compound  symmetry  case  functional  remark  result
CaGa2Al  Pnma  (001) surface, 16.7 Å film  DFT (LDA)  -  electronic density of states near the Fermi level (within about 0.2 eV) 0.293 states/eV per atom
(101) Cr2Rh3Zn surface  P4/mmm, tetragonal  5.7 Å film  DFT-PBEsol  -  specific surface energy 2.43 J m⁻²
wolframite InTaO4  -  Re_Ta, 1 in 4  DFT (r2SCAN)  -  lattice parameter a 4.834 angstrom; unit-cell parameter b 5.772 angstrom; length of lattice vector c 5.193 angstrom; mean dopant-site bond length (CN = 6) 1.974 angstrom; volumetric strain based on volume per atom -0.183 %
(110) Co2CuAl3 surface  P4/mmm, tetragonal  6.0 Å film  DFT (r2SCAN)  -  work function Φ 4.87 eV
(110) Pd4P surface  I41/a, tetragonal  3.6 Å film  hybrid DFT (HSE06)  doubtful: it includes the strain energy of another functional's geometry  specific surface energy 1.21 J m⁻²
BaCu4As2  R-3m  (10-10) surface, 6.0 Å film  HISS  -  computed band gap Eg 0.00 eV
CdHgZnS3  P21, monoclinic  -  DFT (r2SCAN)  -  formation energy -0.68 eV atom⁻¹
Ga2PBi  I-42d, tetragonal  P_Bi[0], 32-atom cell  HSEsol  -  computed widest band gap in the vicinity of the Fermi level 0.380 eV; computed gap between the highest occupied and lowest unoccupied levels 0.380 eV